DFT results

| compound | space group | system | theory | remark | result |
|---|---|---|---|---|---|
| LiCa5Cd5Sn | Imm2 | - | GAM | - | DOS near E_F (about ±0.4 eV) 0.579 states/eV per atom |
| Ba2LaTaO6 | R-3 | +1.5% axial strain in the [1-100] direction | rSCAN | doubtful | conduction-band effective mass 0.77 m_e |